With DFT (r2SCAN), we obtain for orthorhombic calcium manganese oxide(100) (slab thickness = 10.7 Å) (remark: not the ground state) a magnetic moment per atom of 0.60 Bohr magnetons per atom. With PBE+D3, we obtain for a neutral native O interstitial in Zn4GeSiO8 (I-4) (42-atom cell, chemical potentials of the pure elements) (remark: doubtful: it includes the strain energy of another functional's geometry) an energy of formation of 1.73 eV. Calculations on Ta3Nb3C2N (P3) with PET-MAD-S 1.6 (machine-learned potential) yield a GH of 99.65 GPa, a Young's modulus E in the Hill approximation of 261.9 GPa, an ω_max(Γ) of the simulation cell of 632.0 cm-1, an alloy formation enthalpy from the P31m parent compounds TaNbN and TaNbC of -3.543 meV per atom, a Poisson's ratio νH in the Hill approximation of 0.314 and a longitudinal wave velocity of the polycrystalline aggregate of 5.647 km/s. As measured, bulk GaInO3 (β-Ga2O3 type, C2/m) has a band gap of 3.3 eV (approximate). Calculations on GaInO3(0001) (R-3) (slab thickness = 14.1 Å) with DFT-LDA yield a computed energy band gap of 1.77 eV. With DFT (PBE), we obtain for CoGa2(001) (P4/mmm) (slab thickness = 5.7 Å) a nearest-neighbor distance averaged over all atoms of 2.525 angstrom, a geometric slab thickness excluding atomic radii of 3.169 angstrom and a shortest interatomic distance of 2.525 angstrom. Calculations on a sheet of tetradymite-type Sb2SeTe2 (R-3m) (3L) with PBE+D3(BJ) yield an ionization potential (IP) of 4.64 eV. With LAK, we obtain for MgSn2O3(010) (P2_1/m) (slab thickness = 6.0 Å) an ionization potential (IP) of 4.76 eV. With revPBE, we obtain for a (001)-oriented surface of potassium tetrafluoropalladate(II) (K2PdF4) (I4/mmm) (slab thickness = 6.4 Å) (remark: doubtful) a γ_surf of 0.20 J/m2. With DFT-LDA, we obtain for manganese aluminum (MnAl) (P4/mmm) a magnetic moment per atom of 1.18 Bohr magnetons per atom. With DFT (PBEsol), we obtain for a neutral missing Te atom (next to 3 Cd and 1 Hg) in Cd3Hg3Se2Te4 (P1) (24 atoms/cell) an average outward displacement of the defect's nearest neighbors of -0.125 angstrom and a maximum change in position of a host atom of 1.694 angstrom. Experiment gives VO2 (P21/c) a work function of 4.81 eV. Calculations on rutile vanadium(IV) oxide(001) (slab thickness = 5.7 Å) with vdW-DF2 yield a work function of 5.21 eV. With DFT (PBE), we obtain for Al substituting for Ge in CdGeN2 (P3m1) (under +1% of biaxial strain in the (0001) plane (on the ordered crystal's own axes), 11.1% Al) (remark: doubtful) an average DOS within approximately ±0.4 eV of the Fermi level of 0.177 states/eV per atom. Calculations on Hf2ZrMoC4 (C2/m) with PET-OMat-S (machine-learned potential) yield a lowest ω_opt(Γ) (< 0 if imaginary) of 113.4 cm-1. With DFT (PBEsol), we obtain for Cd2STe (P3m1) an a-axis length of 4.352 angstrom, a cell parameter along the c axis of 7.147 angstrom, a ρ_calc of 5.446 g/cm³, a nearest-neighbor distance averaged over all atoms of 2.600 angstrom and a mean S–neighbor distance (4 nearest neighbors) of 2.582 angstrom. Calculations on CdZn2SeTe2 (P3m1) with hybrid DFT (HSE06) yield a computed energy band gap of 1.16 eV. Calculations on N replacing O (site 2 of 4) in magnesium aluminium oxide (MgAl2O4) (R3m) (sublattice concentration 1/16) with PBE+D4 yield a M_tot per cell of 1 Bohr magnetons and a largest atomic spin magnetic moment of 0.792 Bohr magnetons.